Compound & Symmetry & Method & Remark & net magnetic moment μ [μB/atom] \\
\hline
yttrium diselenide & C2/m & r2SCAN & - & 0.0 \\
Tm3Sb & P4_2/n & r2SCAN & 4f moments left out; the magnetic order is undecided & 0.2 \\
TaS & P-6m2 & r2SCAN+rVV10 & - & 0.0 \\
Cu4SnP10 & R3m & r2SCAN & - & 0.0 \\
K2CdSnO4 & Pmn2_1 & r2SCAN+rVV10 & - & 0.0 \\
Ca2Si2AsP3 & C2 & HSE06 & - & 0.0 \\
LaHfPt & I4/mmm & r2SCAN & - & 0.0 \\
Sr15CaY8Ta8O48 & I-4 & r2SCAN & - & 0.0 \\
Ru4AlGe3 & P4/mmm & r2SCAN & - & 0.0 \\
Sb2AsTe2 & C2/m & r2SCAN+D4 & - & 0.0 \\
ErWC2 & R-3m & r2SCAN & 4f moments left out & 0.0 \\
Ta3Se2 & I4/mmm & vdW-DF-cx & - & 0.0 \\